DFT (r2SCAN) gives GeSiO₄ in P4̄2₁m, tetragonal (+1.6% biaxial strain in the (001) plane) a directional harmonic mean hole mass ⟨1/m_h*⟩⁻¹ of 1.347 m_e, an E_strained − E_unstrained of 5.622 meV atom⁻¹ and an average in-plane stress (σ_xx + σ_yy)/2 (tensile > 0) of 6.857 GPa.
PET-OMat-S (machine-learned potential) gives FeMn in P4/mmm, tetragonal a cell volume per atom of 11.1 Å^3/atom.
PET-MAD-S 1.6 (machine-learned potential) gives SnInPd₂ in Pmmm, orthorhombic a frequency of the lowest Γ-point optical mode (negative values denote imaginary frequencies) of -45.13 1/cm.
PBEsol+SOC gives H8Ni3P2O12 in P21/c a magnetic moment of 0.24 Bohr magnetons per atom.
DFT (LDA) predicts that N in Immm, orthorhombic (at 1.5 GPa) has an average electron effective mass of 1.83 m_e.
r2SCAN+D3(BJ) predicts that AsNO in I2₁2₁2₁, orthorhombic has a directional harmonic mean hole mass ⟨1/m_h*⟩⁻¹ of 2.265 m_e.
PET-OMat-S (machine-learned potential) predicts that In₄GaP₂As₃ in R3m, rhombohedral has a G_Hill of 28.93 GPa, an E_VRH of 73.58 GPa, an elastic constant C11 of 96.49 GPa, an elastic constant C12 of 33.69 GPa, an elastic constant C13 of 28.77 GPa and an elastic constant C33 of 107.9 GPa.
DFT-PBEsol gives In₃PdIrHf₃ in P6̄, hexagonal (+2% biaxial strain in the (11-20) plane) an average DOS within approximately ±0.2 eV of the Fermi level of 0.390 states/eV per atom and an average in-plane stress (σ_xx + σ_yy)/2 (tensile > 0) of 3.667 GPa.
hybrid DFT (HSE06) predicts that Hg₆PbMgSe₈ in Pm, monoclinic (on the lattice of CdPbHg6Se8) has an absorption edge at α = 10 μm⁻¹ of 2.111 eV, a spectral reflectance at 589 nm of 28.99 %, a n at 589 nm of 3.263, an extinction coefficient at 589 nm of 0.456, a n at 193 nm of 2.142 and an extinction coefficient at 193 nm of 1.315.
DFT-PBEsol predicts that MgRb₂Br₂Cl₂ in I4/mmm, tetragonal has an average electron effective mass of 0.36 m_e.
BEEF-vdW predicts that SnAg2SbBi2 in Cm has an E_form of 0.09 eV atom⁻¹.
DFT-PBEsol gives MnWTi in I4mm, tetragonal an average DOS within approximately ±0.2 eV of the Fermi level of 0.440 states/eV per atom and an average electron speed at the Fermi level of 5.446 10⁵ m/s.
DFT (r2SCAN) gives AgPS₃ in Immm, orthorhombic an absorption edge at α = 10 μm⁻¹ of 3.022 eV, a spectral reflectance at 589 nm of 19.73 %, a n at 589 nm of 2.590, an extinction coefficient at 589 nm of 0.135, a n at 193 nm of 2.355 and an extinction coefficient at 193 nm of 1.122.
TPSS gives ScCuS2O8 in C2/m an absorption edge at α = 10 μm⁻¹ of 5.120 eV, a spectral reflectance at 589 nm of 8.262 %, a n at 589 nm of 1.807, an extinction coefficient at 589 nm of 0.001, a n at 193 nm of 1.820 and an extinction coefficient at 193 nm of 0.312.
DFT (LDA) gives C2N2S2Se in Pnma (at 1 GPa) an average electron effective mass of 0.66 m_e.
hybrid DFT (HSE06) predicts that Bi₂YLa in P4/mmm, tetragonal has an E_form of -1.20 eV atom⁻¹.
DFT (r2SCAN) gives PbScIO₆ in P312, trigonal (remark: doubtful: two programs disagree under PBEsol) an extinction coefficient at 589 nm of 0.000.
hybrid DFT (HSE06) gives Al₂AgNi in Fm3̄m, cubic an E_form of -0.29 eV atom⁻¹.
hybrid DFT (HSE06) predicts that CrCuSr₂O₃S in Pmmn, orthorhombic (spins parallel) has a magnetic moment of 0.38 Bohr magnetons per atom.
DD-RSH-CAM gives Al₂Mg₂Se₅ in P3̄m1, trigonal (at 1 GPa) a calculated minimum direct band gap of 2.629 eV.
DFT (r2SCAN) gives Ga₂AuPSe₂ in I4̄m2, tetragonal (on the lattice of AgGa2PSe2) an average nearest-neighbor distance ⟨d_NN⟩ of 2.440 Å and a mean distance d_avg of the 4 nearest atoms from the Au site of 2.617 Å.
SCAN+rVV10 predicts that SnSiO₄ in P312, trigonal (-3% biaxial strain in the (0001) plane) has a calculated band gap E_g of 2.39 eV.
PET-MAD-S 1.6 (machine-learned potential) predicts that Ag₂CaSe₄ in I4₁/a, tetragonal (at 4 GPa) has a cell volume per atom of 22.3 Å^3/atom.
DFT (r2SCAN) predicts that Hf3Pt2NiSi3 in P3m1 has an E_form of -1.02 eV atom⁻¹.
DFT-PBEsol gives RbKNaAs in P63mc a bulk elastic modulus of 16 GPa.
DFT-PBEsol predicts that KAuCl4 in P21/c (+0.8% uniaxial strain along [010]) has an E_strained − E_unstrained of 0.017 meV atom⁻¹ and a stress along the uniaxial loading direction (positive for tension) of 0.076 GPa.
DFT-PBEsol predicts that ReCu₄Te₃Se in Cm, monoclinic has a mean distance d_avg of the 10 nearest atoms from the Re site of 2.722 Å.
r2SCAN+rVV10 predicts that In₂AgAu₂Pd in R3m, rhombohedral (remark: doubtful: it includes the strain energy of another functional's geometry) has an E_form of -0.14 eV atom⁻¹.
DFT-PBEsol predicts that ScTiCu2Si2 in P21/m has a cell volume per atom of 14.3 Å^3/atom.
SCAN predicts that Cu₃Mo₂ in P4/nmm, tetragonal has a n at 193 nm of 1.154.
hybrid DFT (HSE06) predicts that Cs2PtAs2 in Cmcm (remark: doubtful: it includes the strain energy of another functional's geometry) has an E_form of -0.64 eV atom⁻¹.
MACE-MPA-0 (machine-learned potential) predicts that NiRu₂W in P4/mmm, tetragonal has a cell volume per atom of 13.5 Å^3/atom.